{"formula": "amorphous InGaZnO4 of low density (5.24 g/cm³)", "case": "O atom (neighbours Ga at 1.87 Å (which has 4 O), Zn at 2.02 Å (3 O), In at 2.06 Å (4 O); 2.64 Å from the defect) at an O vacancy holding one H (charge +1; as H on metal; the missing O was bonded to 2 Ga and 1 Zn; nearest metals Ga at 1.7 Å, Zn at 1.8 Å, Ga at 2.8 Å, Zn at 3.4 Å and Ga at 3.7 Å)", "xc": "r²SCAN", "remark": "such values missed their lab check; a learned potential made the glass; the structure isn't a minimum in HSE06; includes a lasting rearrangement of the glass", "NQCC C_Q for ¹⁷O [MHz]": 6.66, "electric field gradient asymmetry parameter": 0.40}